Computed values

Formula & Case & Theory & Remark & Result \\
\hline
Mg substituting for one Rh atom at a depth of 3.7 Å in Rh(100) & - & rev-vdW-DF2 & this method missed its lab check on pure metals & Mg_Rh defect formation energy with chemical potentials from solid Mg and solid Rh -0.63 eV \\
F_Si defect 0.5 Å beneath the Si/Ti-terminated (131) surface of C54 TiSi$_2$ & axes a < b < c & BEEF-vdW on rescaled rev-vdW-DF2 geometries & the same calculation in rev-vdW-DF2 missed its lab check on pure metals; metastable, as the impurity lies over 1 eV lower away from the site & reaction energy for substituting F for Si, consuming HF(g) and yielding ½ H$_2$(g) and Si(s) 0.65 eV; E$_{seg}$ (vs. equivalent site 4.6 Å deep, negative when this site is preferred) -1.42 eV \\